DFT results

| Compound | Symmetry | System | Method | Result | observed |
|---|---|---|---|---|---|
| AlGeP | P3m1 | - | r²SCAN | lattice constant a 3.917 Å; unit cell dimension c 9.633 Å; crystallographic density D_x 3.388 g cm⁻³; average nearest-neighbor distance ⟨d_NN⟩ 2.378 Å | - |
| In4Hf2SnO12 | P1 | - | r²SCAN | lattice constant a 6.196 Å; length of lattice vector b 6.256 Å; unit cell dimension c 6.298 Å; crystallographic density D_x 8.036 g cm⁻³; average nearest-neighbor distance ⟨d_NN⟩ 2.077 Å | - |
| SrHfO3 (strontium hafnium oxide) | Cmcm | - | HSE | lattice constant a 5.923 Å; length of lattice vector b 12.34 Å; unit cell dimension c 5.720 Å; crystallographic density D_x 4.989 g cm⁻³; average nearest-neighbor distance ⟨d_NN⟩ 2.036 Å; distance from oxygen to the closest atom in its first coordination shell 1.858 Å | SrHfO3 (orthorhombic perovskite, Pnma): density 7.6 g/cm³ |
| CsSe3 | P-1 | +0.8% uniaxial strain along [001] | r²SCAN | lattice constant a 4.828 Å; length of lattice vector b 9.965 Å; unit cell dimension c 12.22 Å; crystallographic density D_x 4.208 g cm⁻³; average nearest-neighbor distance ⟨d_NN⟩ 2.685 Å; distance from selenium to the closest atom in its first coordination shell 2.326 Å | - |